Computed values

With PET-OMAD-S (machine-learned potential), we obtain for PdAu2In (F-43m) an E_f of -0.26 eV/atom.

With LAK, we obtain for PbSnSSe (P2/m) an E_f of -0.53 eV/atom.

With MACE-MPA-0 (machine-learned potential), we obtain for CrSn4 (Im-3m) a K0 of 48 GPa.

With AM05, we obtain for La3YO (Pm-3m) (at p = 0.5 GPa) an average DOS within approximately ±0.2 eV of the Fermi level of 0.831 states/eV per atom.

Calculations on Nb3VC2Si2 (Pm) with optB88-vdW yield an average DOS within approximately ±0.2 eV of the Fermi level of 0.531 states/eV per atom.

With r2SCAN, we obtain for BaCa2Ag (P4/mmm) a ρ0λ within the basal plane of 19.48 10⁻¹⁶ Ω m² and a ρ0λ along c of 22.29 10⁻¹⁶ Ω m².

Calculations on ScPtZn (Cmcm) with HSE03 yield an atomic volume of 17.3 Å3/atom.

With LDA, we obtain for Na2TlNbO4 (I-42m) (remark: without LO-TO splitting) a highest optical phonon frequency at Γ of 804 cm-1.

Calculations on RuIr (P-6m2) with LAK yield an E_f of -0.05 eV/atom.

Calculations on Be3HgS3Se (P3m1) with B3LYP yield a calculated lowest direct bandgap of 2.374 eV.

With PET-OMAD-S (machine-learned potential), we obtain for Hg2Zn2Se3Te (R3m) (remark: without LO-TO splitting) a highest optical phonon frequency at Γ of 219 cm-1.

With r2SCAN, we obtain for BaScPd2Ga2 (P-3m1) an E_f of -0.81 eV/atom.

Calculations on HgGa4Sb4Te (R3m) (+2% [11-20] uniaxial strain, lateral dimensions fixed) with PET-OMat-S (machine-learned potential) yield a strain energy per atom of 2.676 meV atom⁻¹ and an applied uniaxial stress (σ > 0 for tension) of 1.366 GPa.

Calculations on ordered SrZr0.5Ti0.5O3 (C2/m) with HSE06+BSE yield an exciton binding energy (lowest direct state) of 0.650 eV and a refractive index at λ = 589 nm from the Bethe–Salpeter equation of 2.283.

Calculations on Zr6InZn (Pm-3) with rSCAN yield an average DOS within approximately ±0.2 eV of the Fermi level of 0.599 states/eV per atom.

With r²SCAN+D3(BJ)-ATM, we obtain for RbIF6 (R-3) a me* of 2.52 mₑ.